{"compound": "Ca2Cd2P2Se", "space_group": "R-3m, #166", "system": "neutral vacancy on the selenium sublattice (V_{Se})", "method": "r2SCAN", "change in total cell magnetization due to one vacancy [μB]": 0.00}
{"compound": "β-CdP2", "space_group": "P43212", "system": "neutral Cd vacancy", "method": "r2SCAN", "change in total cell magnetization due to one vacancy [μB]": 1.97}
{"compound": "CsAcTe2", "space_group": "Fd-3m", "system": "neutral Te vacancy", "method": "r2SCAN+rVV10", "change in total cell magnetization due to one vacancy [μB]": 0.83}
{"compound": "CaInN", "space_group": "P63mc, #186", "system": "neutral vacancy on the nitrogen sublattice (V_{N})", "method": "r2SCAN+rVV10", "change in total cell magnetization due to one vacancy [μB]": 0.74}
{"compound": "KBa7Bi3Te3", "space_group": "R3, #146", "system": "neutral vacancy on the tellurium sublattice (V_{Te})", "method": "r2SCAN+rVV10", "change in total cell magnetization due to one vacancy [μB]": 0.00}
{"compound": "ScGeTe3", "space_group": "R-3, #148", "system": "neutral vacancy on the germanium sublattice (V_{Ge})", "method": "r2SCAN+rVV10", "change in total cell magnetization due to one vacancy [μB]": 0.00}
{"compound": "Ba2AgBiO6", "space_group": "Fm-3m, #225", "system": "neutral vacancy on the oxygen sublattice (V_{O})", "method": "r2SCAN+rVV10", "change in total cell magnetization due to one vacancy [μB]": 0.00}
{"compound": "ordered CdTe0.5S0.5", "space_group": "R3m, #160", "system": "neutral vacancy on the cadmium sublattice (V_{Cd})", "method": "r2SCAN+rVV10", "change in total cell magnetization due to one vacancy [μB]": 0.00}
{"compound": "Y5As4Te", "space_group": "Immm, #71", "system": "neutral vacancy on the tellurium sublattice (V_{Te})", "method": "r2SCAN+rVV10", "change in total cell magnetization due to one vacancy [μB]": 0.00}
{"compound": "Mg3AsN", "space_group": "P63/mmc, #194", "system": "neutral vacancy on the nitrogen sublattice (V_{N})", "method": "r2SCAN", "change in total cell magnetization due to one vacancy [μB]": 0.99}
{"compound": "LuScPd2", "space_group": "Fm-3m, #225", "system": "neutral vacancy on the palladium sublattice (V_{Pd})", "method": "r2SCAN", "change in total cell magnetization due to one vacancy [μB]": 0.00}
{"compound": "Pr3SmPd2Sn2O14", "space_group": "C2/m, #12", "system": "neutral vacancy on the oxygen sublattice (V_{O})", "method": "r2SCAN", "remark": "4f moments left out", "change in total cell magnetization due to one vacancy [μB]": 0.00}